Calculated properties

DFT (r2SCAN) run on zircon-type hafnium silicate, Si antisite on the Hf site (Si_{Hf}), net charge 0 e finished: Q_Si (Bader, single atom at r = 0.0 Å from the defect centre) = 3.19 e, mean Bader charge on 4 O atoms at 1.8 Å from the defect centre = -1.58 e, Q_O (Bader, single atom at r = 1.9 Å from the defect centre) = -1.55 e, Q_O (Bader, single atom at r = 2.4 Å from the defect centre) = -1.48 e, Q_Si (Bader, single atom at r = 2.6 Å from the defect centre) = 3.18 e, mean Bader charge on 2 O atoms at 3.0 Å from the defect centre = -1.47 e
HSE06 (partly with r²SCAN force constants) + T-matrix and Boltzmann transport run on bixbyite indium oxide, P on the In site (P_{In}), indium site of C2 point symmetry, charge q = +2, scattering from mobile carriers omitted, [defect] = 1 × 10²⁶ m⁻³ (remark: the same calculation in r2SCAN missed its lab check on dopants that give free carriers; the defect's scattering is probably a little low) finished: 300 K lattice thermal conductivity with phonon MFPs boundary-limited to 20 nm = 2.86 W/(m K), 300 K lattice thermal conductivity with phonon MFPs boundary-limited to 100 nm = 4.06 W/(m K), 300 K lattice thermal conductivity with phonon MFPs boundary-limited to 1000 nm = 6.24 W/(m K)
hybrid DFT (HSE06) run on low quartz (silica), C-B pair (C_{O}–B_{Si}), charge 0, spin 1/2, about C1 symmetry, nucleus: O with 1 B at 1.35 Å and 1 Si at 1.61 Å, 2.46 Å from the atom with the most spin finished: p-projected spin magnetization within the atom's PAW sphere = 0.010 electrons
r²SCAN ΔSCF run on low-density a-InGaZnO4 (ρ = 4.75 g/cm³), O atom (neighbours Ga at 1.86 Å (which has 4 O), Zn at 1.95 Å (4 O), In at 2.04 Å (5 O); 2.72 Å from the defect) at interstitial H (charge -1; as H on metal; nearest metals Ga at 1.7 Å, Zn at 1.7 Å, Zn at 3.4 Å, In at 3.6 Å and Zn at 3.6 Å) (remark: not checked against measurements; a learned potential made the glass; usually not the lowest form at this charge; without the cell's charged background, about 0.2 eV higher per unit of positive charge) finished: core-electron binding energy shift ΔCEBE of O 1s from the O mean in the defect-free film = -0.67 eV